Simulation summary

Within transition-state theory with Eckart tunneling on PBE0-D3(BJ)//ωB97X-D3(BJ), the gas-phase protolysis AlH2(CH3) + H2 → AlH3 + CH4 (remark: the same calculation in ωB97M-V missed its lab check on rates) is found to have a log10 of the rate constant in cm³ molecule⁻¹ s⁻¹ (100 °C, high-pressure limit) of -24.9, a log10 of the rate constant in cm³ molecule⁻¹ s⁻¹ (200 °C, high-pressure limit) of -22.4, a log10 of the rate constant in cm³ molecule⁻¹ s⁻¹ (300 °C, high-pressure limit) of -20.6 and a log10 of the rate constant in cm³ molecule⁻¹ s⁻¹ (400 °C, high-pressure limit) of -19.4. Within transition-state theory with Eckart tunneling on PBE0-D3(BJ)//ωB97X-D3(BJ), the gas-phase reaction SiH2I2 + (CH3)2NNH2 → SiHI2NHN(CH3)2 + H2 (remark: the same calculation in ωB97M-V missed its lab check on rates) is found to have a log10 of the rate constant in cm³ molecule⁻¹ s⁻¹ (100 °C, high-pressure limit) of -32.1, a log10 of the rate constant in cm³ molecule⁻¹ s⁻¹ (200 °C, high-pressure limit) of -28.8, a log10 of the rate constant in cm³ molecule⁻¹ s⁻¹ (300 °C, high-pressure limit) of -26.6 and a log10 of the rate constant in cm³ molecule⁻¹ s⁻¹ (400 °C, high-pressure limit) of -24.9. Within transition-state theory with Eckart tunneling on PBE0-D3(BJ)//ωB97X-D3(BJ), the gas-phase abstraction Rh(EtCp)(chd) + OH → Rh(cyclo[C(CHCH3)CHCHCHCH])(chd) + H2O (chd: 1,3-cyclohexadiene) (remark: not checked against measurements; a lower saddle may exist; overstated, as the saddle lies below the reactants) is found to have a log10 of the rate constant in cm³ molecule⁻¹ s⁻¹ (100 °C, high-pressure limit) of -10.7, a log10 of the rate constant in cm³ molecule⁻¹ s⁻¹ (200 °C, high-pressure limit) of -11.1, a log10 of the rate constant in cm³ molecule⁻¹ s⁻¹ (300 °C, high-pressure limit) of -11.4 and a log10 of the rate constant in cm³ molecule⁻¹ s⁻¹ (400 °C, high-pressure limit) of -11.6. Within transition-state theory with Eckart tunneling on CCSD(T)//ωB97X-D3(BJ), the gas-phase ligand exchange via proton transfer Ti(CH3)Cl3 + HN(CH3)2 → Ti(N(CH3)2)(CH3)Cl2 + HCl (remark: the same calculation in ωB97M-V missed its lab check on rates; its basis overbinds saddles with such heavy atoms, so the barrier is probably too low) is found to have a log10 of the rate constant in cm³ molecule⁻¹ s⁻¹ (100 °C, high-pressure limit) of -21.3, a log10 of the rate constant in cm³ molecule⁻¹ s⁻¹ (200 °C, high-pressure limit) of -19.8, a log10 of the rate constant in cm³ molecule⁻¹ s⁻¹ (300 °C, high-pressure limit) of -18.8 and a log10 of the rate constant in cm³ molecule⁻¹ s⁻¹ (400 °C, high-pressure limit) of -18.0. the gas-phase oxidative addition Co(CO)3 + CH4 → CoH(CH3)(CO)3 was studied in transition-state theory with Eckart tunneling on PBE0-D3(BJ)//ωB97X-D3(BJ) (remark: the same calculation in ωB97M-V missed its lab check on rates; may be far slower at low pressure), where its log10 of the rate constant in cm³ molecule⁻¹ s⁻¹ (100 °C, high-pressure limit) equals -24.8, its log10 of the rate constant in cm³ molecule⁻¹ s⁻¹ (200 °C, high-pressure limit) equals -22.2, its log10 of the rate constant in cm³ molecule⁻¹ s⁻¹ (300 °C, high-pressure limit) equals -20.4 and its log10 of the rate constant in cm³ molecule⁻¹ s⁻¹ (400 °C, high-pressure limit) equals -19.1. Within transition-state theory with Eckart tunneling on r2SCAN-D4//ωB97X-D3(BJ), the gas-phase ligand-exchange reaction HfCl4 + GeH4 → HfHCl3 + GeH3Cl (remark: not checked against measurements) is found to have a log10 of the rate constant in cm³ molecule⁻¹ s⁻¹ (100 °C, high-pressure limit) of -33.4, a log10 of the rate constant in cm³ molecule⁻¹ s⁻¹ (200 °C, high-pressure limit) of -29.1, a log10 of the rate constant in cm³ molecule⁻¹ s⁻¹ (300 °C, high-pressure limit) of -26.3 and a log10 of the rate constant in cm³ molecule⁻¹ s⁻¹ (400 °C, high-pressure limit) of -24.2. the gas-phase protolysis TiCp(OH)2Cl + H2O → TiCp(OH)3 + HCl was studied in transition-state theory with Eckart tunneling on r2SCAN-D4//ωB97X-D3(BJ) (remark: the same calculation in ωB97M-V missed its lab check on rates), where its log10 of the rate constant in cm³ molecule⁻¹ s⁻¹ (100 °C, high-pressure limit) equals -17.5, its log10 of the rate constant in cm³ molecule⁻¹ s⁻¹ (200 °C, high-pressure limit) equals -16.9, its log10 of the rate constant in cm³ molecule⁻¹ s⁻¹ (300 °C, high-pressure limit) equals -16.5 and its log10 of the rate constant in cm³ molecule⁻¹ s⁻¹ (400 °C, high-pressure limit) equals -16.2. Within transition-state theory with Eckart tunneling on PW6B95-D3(BJ)//ωB97X-D3(BJ), the gas-phase reaction In(CH3)3 + HBr → In(CH3)2Br + CH4 (remark: the same calculation in ωB97M-V missed its lab check on rates) is found to have a log10 of the rate constant in cm³ molecule⁻¹ s⁻¹ (100 °C, high-pressure limit) of -14.1, a log10 of the rate constant in cm³ molecule⁻¹ s⁻¹ (200 °C, high-pressure limit) of -13.9, a log10 of the rate constant in cm³ molecule⁻¹ s⁻¹ (300 °C, high-pressure limit) of -13.8 and a log10 of the rate constant in cm³ molecule⁻¹ s⁻¹ (400 °C, high-pressure limit) of -13.6. Within transition-state theory with Eckart tunneling on CCSD(T)//ωB97X-D3(BJ), the gas-phase protolysis WO(OH)2Cl2 + H2O → WO(OH)3Cl + HCl (remark: the same calculation in ωB97M-V missed its lab check on rates; its basis overbinds saddles with such heavy atoms, so the barrier is probably too low) is found to have a log10 of the rate constant in cm³ molecule⁻¹ s⁻¹ (100 °C, high-pressure limit) of -14.9, a log10 of the rate constant in cm³ molecule⁻¹ s⁻¹ (200 °C, high-pressure limit) of -14.6, a log10 of the rate constant in cm³ molecule⁻¹ s⁻¹ (300 °C, high-pressure limit) of -14.4 and a log10 of the rate constant in cm³ molecule⁻¹ s⁻¹ (400 °C, high-pressure limit) of -14.3. Within transition-state theory with Eckart tunneling on PBE0-D3(BJ)//ωB97X-D3(BJ), the gas-phase ligand-exchange reaction SiCl(CH2CH3)2(CH3) + Zn(C2H5)2 → SiCl(CH2CH3)3 + Zn(C2H5)(CH3) (remark: not checked against measurements; a lower saddle may exist) is found to have a log10 of the rate constant in cm³ molecule⁻¹ s⁻¹ (100 °C, high-pressure limit) of -41.5, a log10 of the rate constant in cm³ molecule⁻¹ s⁻¹ (200 °C, high-pressure limit) of -36.4, a log10 of the rate constant in cm³ molecule⁻¹ s⁻¹ (300 °C, high-pressure limit) of -33.0 and a log10 of the rate constant in cm³ molecule⁻¹ s⁻¹ (400 °C, high-pressure limit) of -30.6. the gas-phase reaction RhF6 + HCOOH → Rh(HCOO)F5 + HF was studied in transition-state theory with Eckart tunneling on PBE0-D3(BJ)//ωB97X-D3(BJ) (remark: the same calculation in ωB97M-V missed its lab check on rates; another path may be far faster), where its log10 of the rate constant in cm³ molecule⁻¹ s⁻¹ (100 °C, high-pressure limit) equals -27.7, its log10 of the rate constant in cm³ molecule⁻¹ s⁻¹ (200 °C, high-pressure limit) equals -24.6, its log10 of the rate constant in cm³ molecule⁻¹ s⁻¹ (300 °C, high-pressure limit) equals -22.5 and its log10 of the rate constant in cm³ molecule⁻¹ s⁻¹ (400 °C, high-pressure limit) equals -21.0. the gas-phase oxidative addition Pt(CH2CHCH2)2 + HBr → PtH(CH2CHCH2)2Br was studied in transition-state theory with Eckart tunneling on PBE0-D3(BJ)//ωB97X-D3(BJ) (remark: the same calculation in ωB97M-V missed its lab check on rates; may be far slower at low pressure), where its log10 of the rate constant in cm³ molecule⁻¹ s⁻¹ (100 °C, high-pressure limit) equals -19.5, its log10 of the rate constant in cm³ molecule⁻¹ s⁻¹ (200 °C, high-pressure limit) equals -18.1, its log10 of the rate constant in cm³ molecule⁻¹ s⁻¹ (300 °C, high-pressure limit) equals -17.2 and its log10 of the rate constant in cm³ molecule⁻¹ s⁻¹ (400 °C, high-pressure limit) equals -16.5. V(N(CH3)2)4 + Si2H6 → VH(N(CH3)2)3 + CH3N(CH3)SiH2SiH3 (gas phase) was studied in transition-state theory with Eckart tunneling on ωB97M-V//ωB97X-D3(BJ) (remark: not checked against measurements), where its log10 of the rate constant in cm³ molecule⁻¹ s⁻¹ (100 °C, high-pressure limit) equals -22.7, its log10 of the rate constant in cm³ molecule⁻¹ s⁻¹ (200 °C, high-pressure limit) equals -21.2, its log10 of the rate constant in cm³ molecule⁻¹ s⁻¹ (300 °C, high-pressure limit) equals -20.1 and its log10 of the rate constant in cm³ molecule⁻¹ s⁻¹ (400 °C, high-pressure limit) equals -19.4. the gas-phase reaction TaI5 + HBr → TaBrI4 + HI was studied in transition-state theory with Eckart tunneling on r2SCAN-D4//ωB97X-D3(BJ) (remark: the same calculation in ωB97M-V missed its lab check on rates), where its log10 of the rate constant in cm³ molecule⁻¹ s⁻¹ (100 °C, high-pressure limit) equals -14.4, its log10 of the rate constant in cm³ molecule⁻¹ s⁻¹ (200 °C, high-pressure limit) equals -14.2, its log10 of the rate constant in cm³ molecule⁻¹ s⁻¹ (300 °C, high-pressure limit) equals -14.0 and its log10 of the rate constant in cm³ molecule⁻¹ s⁻¹ (400 °C, high-pressure limit) equals -13.8. the gas-phase silylation Ni(Me-amd)2 + Si2H6 → Ni(Me-amd)(SiH3) + SiH3N(C(CH3)(NCH3))(CH3) (Me-amd: N,N'-dimethylacetamidinate) was studied in transition-state theory with Eckart tunneling on ωB97M-V//ωB97X-D3(BJ) (remark: not checked against measurements; needs a change of spin, so may be far slower; another path, which needs no crossing of spins, may set the rate; a far lower saddle may exist; another path may be far faster), where its log10 of the rate constant in cm³ molecule⁻¹ s⁻¹ (100 °C, triplet path, high-pressure limit) equals -22.5, its log10 of the rate constant in cm³ molecule⁻¹ s⁻¹ (200 °C, triplet path, high-pressure limit) equals -20.8, its log10 of the rate constant in cm³ molecule⁻¹ s⁻¹ (300 °C, triplet path, high-pressure limit) equals -19.7 and its log10 of the rate constant in cm³ molecule⁻¹ s⁻¹ (400 °C, triplet path, high-pressure limit) equals -18.8. Within transition-state theory with Eckart tunneling on CCSD(T)//ωB97X-D3(BJ), the gas-phase reaction MoOCl2F2 + HF → MoOClF3 + HCl (remark: the same calculation in ωB97M-V missed its lab check on rates; its basis overbinds saddles with such heavy atoms, so the barrier is probably too low) is found to have a log10 of the rate constant in cm³ molecule⁻¹ s⁻¹ (100 °C, high-pressure limit) of -17.3, a log10 of the rate constant in cm³ molecule⁻¹ s⁻¹ (200 °C, high-pressure limit) of -16.5, a log10 of the rate constant in cm³ molecule⁻¹ s⁻¹ (300 °C, high-pressure limit) of -15.9 and a log10 of the rate constant in cm³ molecule⁻¹ s⁻¹ (400 °C, high-pressure limit) of -15.4.